First-principles data

Sc2FeZn4Ge2 [I4/mmm] (spins ferromagnetic) was studied in LDA, where its magnetic moment per atom equals 0.2 Bohr magnetons per atom.